{"formula": "CH3KO4S", "sg": "P21/c", "xc": "r²SCAN+rVV10", "average Bader volume per K atom [Å³]": 18.9, "average Bader volume per H atom [Å³]": 6.0, "average Bader volume per C atom [Å³]": 9.2, "average Bader volume per O atom [Å³]": 15.7, "average Bader volume per S atom [Å³]": 3.6}
{"formula": "LaYAu₂", "sg": "P4/mmm, no. 123", "xc": "r2SCAN", "R(450 nm) [%]": 46, "R(550 nm) [%]": 59, "R(633 nm) [%]": 53, "R(650 nm) [%]": 53}
{"formula": "Cs₂GaNpCl₆", "sg": "Fm3̄m, no. 225", "xc": "r²SCAN+rVV10", "valence-band separation E_v1 − E_v2 within the VBM spin channel [eV]": 0.00}
{"formula": "Ti₄IrZn₃", "sg": "P4/mmm, no. 123", "xc": "r2SCAN", "bulk modulus B [GPa]": 145}
{"formula": "Sn₃Te", "sg": "P4/mmm, no. 123", "xc": "HSE06", "calculated E_gap [eV]": 0.00}
{"formula": "Ca2CuIrN2", "sg": "Pmmm", "xc": "r2SCAN", "elastic constant C44 [GPa]": 44.7, "elastic constant C55 [GPa]": 31.3, "elastic constant C66 [GPa]": 29.1}
{"formula": "KVBrCl₆", "sg": "C2, no. 5", "xc": "r²SCAN+rVV10", "electron m* at 11° relative to the a axis [m0]": 8.0, "electron effective mass at 11° from the normal to the ab plane [m0]": 26}
{"formula": "Li3Ce3PaS8", "sg": "R-3m", "xc": "r2SCAN", "nearest-neighbour bond length d(Pa–S) [Å]": 2.73, "nearest-neighbour bond length d(Li–S) [Å]": 2.80, "nearest-neighbour bond length d(Ce–S) [Å]": 2.84}
{"formula": "CsMgRhCl₆", "sg": "P312, no. 149", "xc": "r²SCAN+rVV10", "volume [Å³ per atom]": 29.3}
{"formula": "PdTi₄S₈", "sg": "C2/m, no. 12", "xc": "r2SCAN", "abs. cross section per particle volume (small sphere in water, 400–700 nm) [μm²/μm³]": 16, "abs. cross section per particle volume (small sphere in water, 700–1350 nm) [μm²/μm³]": 7.7}
{"formula": "Sc₂SnTe", "sg": "I4₁/amd, no. 141", "xc": "r²SCAN+rVV10", "average Bader volume per Sc atom [Å³]": 12.6, "average Bader volume per Sn atom [Å³]": 38.4, "average Bader volume per Te atom [Å³]": 37.7}
{"formula": "Sr₃YMn₂O₈", "sg": "Amm2, no. 38", "xc": "HSE06", "calculated E_gap [eV]": 0.00}
{"formula": "cubic SrHfO3", "sg": "Pm-3m", "xc": "GW (G0W0 from r²SCAN)", "calculated E_gap [eV]": 6.07, "measured": "band gap = 6.1 eV (cubic perovskite)"}
{"formula": "La4IrAu", "sg": "P21/m", "xc": "r2SCAN", "number of electrons in occupied 5d states per La atom": 2.2, "La 5d-band center vs. E_F (occupied states) [eV]": -1.65, "number of electrons in occupied 4f states per La atom": 0.2, "La 4f-band center vs. E_F (occupied states) [eV]": -1.77, "number of electrons in occupied 5d states per Ir atom": 7.9, "Ir 5d-band center vs. E_F (occupied states) [eV]": -2.73}
{"formula": "V₁₁Ir", "sg": "Immm, no. 71", "xc": "r2SCAN", "ρλ along the worst axis [×10⁻¹⁶ Ω m²]": 7.37}
{"formula": "Cu₃Zn", "sg": "Imm2, no. 44", "xc": "r2SCAN", "ρλ along the worst axis [×10⁻¹⁶ Ω m²]": 8.75}
{"formula": "Co₂Ni₉Zn", "sg": "P4/mmm, no. 123", "xc": "r2SCAN", "hyperbolic spectral bandwidth Δ(ħω) [eV]": 0.00, "⟨ε_2^inter⟩ (800–2500 nm)": 46}
{"formula": "LaCeCu₂O₂Se₂", "sg": "P4mm, no. 99", "xc": "r2SCAN", "m_e* [m0]": 1.30}
{"formula": "LaIn3Te4", "sg": "R-3m", "xc": "r²SCAN+rVV10", "position of the reflectivity dip [nm]": 720, "dip reflectance [%]": 32}
{"formula": "Ca₆Co₃ScO₁₂", "sg": "C2, no. 5", "xc": "r²SCAN+U", "bulk modulus divided by modulus of rigidity": 1.84, "longitudinal wave speed c_L [km/s]": 7.52, "transverse sound velocity [km/s]": 4.23, "average acoustic velocity [km/s]": 4.70, "T_Debye [K]": 623, "κ_ph,min [W/m-K]": 1.8}
{"formula": "BiIn2S4", "sg": "P4/nnc", "xc": "r²SCAN+rVV10 shifted to the HSE06 gap", "static refractive index n(0)": 2.62, "ε_∞": 6.87, "index of refraction at 589 nm": 2.86, "long-wavelength birefringence": 0.013, "birefringence at 589 nm": 0.048, "Abbe number": 7.9}
{"formula": "SrAg₈In₄", "sg": "I4/mmm, no. 139", "xc": "r2SCAN", "R(450 nm) [%]": 68, "R(550 nm) [%]": 73, "R(633 nm) [%]": 78, "R(650 nm) [%]": 78}
{"formula": "SrCrO₃ (strontium chromite)", "sg": "P4/mbm, no. 127", "xc": "r²SCAN+U", "magnetization M [μB per atom]": 0.00}
{"formula": "BaSr₂CaS₄", "sg": "P2/m, no. 10", "xc": "r²SCAN+rVV10", "calculated E_g^dir [eV]": 2.65}